Calculated properties

Within r2SCAN+rVV10, SrCaSe₂ (P4/nmm) is found to have an n-type DOS effective mass of 0.87 m_0, a NC (300 K) of 2e+19 cm⁻³, an energy separation to the next conduction band of 0.00 eV, an effective mass of holes of 0.80 m_0, a hole density-of-states effective mass of 1.4 m_0 and an effective density of states at the valence band edge at 300 K of 4.4e+19 cm⁻³.